Within r2SCAN+rVV10, ZrCl [No. 164] is found to have a magnitude of the Cl quadrupole coupling constant of 3.19 MHz and a highest ν_NQR(Cl) of 1.59 MHz.

Ag3TiF9 [No. 9] was studied in HSE06, where its largest absolute integrated magnetization in any Ag atomic sphere equals 0.58 μB and its largest absolute integrated magnetization in any F atomic sphere equals 0.19 μB.

Sc2ZrNi4Ge4 [No. 71] was studied in r²SCAN, where its interband ε2 at 3 eV equals 13 and its interband ε2 at 5 eV equals 9.7.

TaNi2Te3 [No. 11] was studied in HSE06, where its computed energy gap equals 0.00 eV.

V4Mn2Zn3C3 [No. 15] was studied in r²SCAN, where its volume magnetization μ0M equals 0.41 T and its degree of spin polarisation at the Fermi energy equals -11 %.

Within HSE06, cubic InP [No. 216] is found to have a computed energy gap of 1.42 eV. In the lab, it shows a band gap of 1.42 eV.

Ti10In3Sb3 [No. 189] was studied in r²SCAN, where its g(EF) equals 0.63 per eV per atom.

Within r²SCAN, NbPd4Au [No. 12] is found to have an interband ε2 averaged over 800–2500 nm of 47.

Within r2SCAN+rVV10, C14H42CdN4O16 [No. 5] is found to have a ΔE_hull of 79 meV per atom, an atomization energy per atom of 4.19 eV/atom and a crystallographic density Dx of 1.73 g/cm^3.

Within HSE06, ordered Cs0.5Rb0.5TlBr2 [No. 10] is found to have a computed energy gap of 3.90 eV.

Zr3TiO [No. 221] was studied in r²SCAN, where its wavelength of the reflectance dip equals 480 nm and its dip reflectance equals 56 %.

C7H5ClN2O [No. 14] was studied in r2SCAN+rVV10, where its mean C Bader volume equals 9.0 Å^3, its mean H Bader volume equals 4.9 Å^3, its mean O Bader volume equals 14.5 Å^3, its mean N Bader volume equals 16.6 Å^3 and its mean Cl Bader volume equals 28.4 Å^3.